Simulation summary

* Pb2CsI5 (I4/mcm, #140): PBEsol+D3 (remark: doubtful) electron effective mass 0.36 mₑ
* Mg2Ge2N3Cl3 (R3, #146), +1.2% isotropic strain within the (10-10) plane: DFT-PBEsol electron effective mass 0.37 mₑ
* GaAl2P3 (I-4m2): DFT-r2SCAN (remark: doubtful) electron effective mass 0.33 mₑ
* Ti2ZrPb3O9 (Pm, #6): DFT (LDA) (remark: doubtful) electron effective mass 1.00 mₑ
* Al2ZnGeN4 (Pm, #6), at the lattice parameters of ZnAl2SnN4: DFT-PBEsol electron effective mass 0.19 mₑ
* Ga4AlAs5 (Imm2): DFT-PBEsol electron effective mass 0.04 mₑ
* SnSiO4 (I-4m2, #119): DFT-r2SCAN electron effective mass 0.32 mₑ
* Al3InZn2O8 (R-3m, #166), under +2.4% shear between [1-100] and [0001]: PBE+D3(BJ) electron effective mass 0.30 mₑ